According to r2SCAN+rVV10, BiCuOS (space group P4/nmm) has a G of 41 GPa and an elastic modulus (E) of 109 GPa.
According to HSE06 with spin-orbit coupling, In2SbP (space group I-42d) has an E_g,dir − E_g (HSE06+SOC) of 0.00 eV and a HSE06 band gap reduction due to spin-orbit coupling of 0.13 eV.